formula, symmetry, system, method, remark, result
rhombohedral GaAlN2, "R3m, no. 160", -, DFT (PBE), -, volume 11.2 Å³/atom
monoclinic PbFe2O4, "Cc, no. 9", -, DFT (PBE), -, volume 16.0 Å³/atom
trigonal RbNaCO3, "P3m1, no. 156", "-1.5% uniaxial strain along [0001], other dimensions held", DFT (PBEsol), -, "energy relative to the unstrained cell 0.521 meV/atom; uniaxial stress, positive in tension -0.559 GPa"
Cr2GeO4F2, Pnma, -, HSEsol, not the ground state, magnetic moment 0.67 μB/atom